Calculations on Zn$_{3}$Al$_{3}$Si$_{2}$TaO$_{14}$ (space group P321, trigonal) with SCAN (remark: doubtful: it includes the strain energy of another functional's geometry) yield a formation energy of -2.7 eV/atom.
With PBEsol, we obtain for MnCo4MgAl2 (space group Pmmm) a formation energy of -0.2 eV/atom.